Compound & Space group & System & Functional & Median energy of the optical transitions [eV] \\
\hline
Ag2 S1 Se1 Tl2 & P4mm & (1,1) superlattice & rev-vdW-DF2 & 2.491 \\
Be8CoIrAl2 & P-4m2 & 2 + 2 superlattice & PBEsol & 2.803 \\